Task: estimate the r2SCAN result for In5CoYb (P4/mmm, no. 123).
Answer: formation energy -0.3 eV atom⁻¹